DFT results

interstitial phosphorus just below the ruthenium (10-10) surface, 1.4 P/nm², most stable site at a depth of 2.15–4.3 Å
functional: rev-vdW-DF2
remark: metastable, as a structure with a displaced host atom lies over 1 eV lower
perpendicular height of phosphorus measured from the outermost atoms of the clean surface: -3.49 Å
nearest P–Ru separation: 2.10 Å
Bader charge of the phosphorus atom: 0.23 e

aqueous Si-O scission with HF2⁻ as the etching species (Si(OSiH3)(OH)2-OSiH3 cluster for SiO2), 4 additional explicit H₂O, etchant at 1 mol L⁻¹, associative reaction path
functional: r2SCAN-D4/SMD//B3LYP-D4
remark: this method missed its lab check
ΔG(separated reactants → reactant complex) at 25 °C: 1.8 kJ/mol
Gibbs free energy of the first transition state (Si-F bond formation and H transfer) relative to the separated reactants at 25 °C: 31.7 kJ/mol
ΔG of the first intermediate (adduct) vs. separated reactants at 25 °C: 24.4 kJ/mol
ΔG(separated reactants → TS2) at 25 °C (H transfer): 27.6 kJ/mol
free energy of intermediate 2 (an adduct) with respect to the isolated reactants at 25 °C: 27.0 kJ/mol
Gibbs energy ΔG of the Si–O bond-breaking transition state TS3 at 25 °C referenced to infinitely separated reactants: 31.6 kJ/mol

(110)Si/SiO2 structure, Si atom (bonded to 1 O at 1.72 Å, 1 H at 1.73 Å and 3 Si at 2.32 to 2.36 Å; bonded to the added H; 1.2 Å into the Si from the interface) at interstitial H (charge -1; 2.6 Å into the Si from the interface) in a stack
functional: HSE06
remark: one small model of the interface
ground-state intrinsic atomic orbital (IAO) charge on the silicon atom: 0.42 e

non-crystalline In-Zn oxide of metal composition In:Zn = 1:3, O atom (bonded to 2 In and 1 Zn; 3.86 Å from the defect) at an O vacancy (charge +2; the missing O was bonded to 1 In and 3 Zn; nearest metals Zn at 2.3 Å, Zn at 2.3 Å, Zn at 2.5 Å, In at 2.5 Å and Zn at 3.1 Å)
functional: r2SCAN
remark: not checked against measurements; a learned potential made the glass; includes a lasting rearrangement of the glass; without the cell's charged background, about 0.2 eV higher per unit of positive charge; with the core hole its sign may differ
initial-state contribution to the O 1s binding energy shift from the average over O atoms in the defect-free film: -0.10 eV
initial-state oxygen 1s core-electron binding energy minus that of the same atom without the defect: 0.08 eV

bare amorphous Al2O3, etch step CH3Cl(g) → CH3 (on 1 O) + Cl (on 1 Al), with the surface's O-Al and O-Al formed, and O-Al parted (CH3Cl breaking its C-Cl bond), 1.11 nm² cell
functional: RPBE//r2SCAN+rVV10
remark: not checked against measurements; one patch of a glass that a learned potential made
energy change on adsorption of the intact reactant (negative if bound): -0.26 eV
reaction energy ΔEr (product relative to isolated reactants): -0.86 eV

alpha-Ge, substitutional gallium dopant neighboring a substitutional nitrogen dopant, at the measured lattice, charge 0, atom: Ga with 1 N at 2.18 Å and 3 Ge at 2.48 to 2.49 Å, part of the defect
functional: PBEsol ΔSCF on r2SCAN geometries
remark: such values missed their lab check, which had only other elements; one k-point can split like atoms by about 0.3 eV; less sure, as charge may have moved towards the hole
Ga 2p binding energy minus that of gallium substituting for germanium in charge state -1: 0.70 eV

Ge adatom on Re(0001)
functional: RPBE
remark: the same calculation in r2SCAN+rVV10 missed its lab check on barriers
lowest hopping diffusion barrier: 0.157 eV

initially bare amorphous HfO2, then modified (O replaced by 2 F: 10.0 per nm²), recoil ejection of HfF from the surface, kick along the outward normal to the group HfF as a whole with ligands that it shared with its neighbours, which has 3 Hf-O, 2 Hf-F and 1 F-Hf bonds to the surface and whose Hf lies 3.39 Å below the highest atom, 1.19 nm² cell at 0 K, one trajectory after a recoil of 18.36 eV
functional: r2SCAN molecular dynamics
remark: may be off, as the trajectory didn't conserve energy well; a learned potential made the glass
potential energy gain after 129.86 fs: 9.85 eV
potential energy gain after 157.31 fs: 9.99 eV
potential energy gain after 187.69 fs: 9.91 eV
potential energy gain after 219.02 fs: 10.77 eV
potential energy gain after 255.69 fs: 10.09 eV
potential energy gain after 296.16 fs: 10.84 eV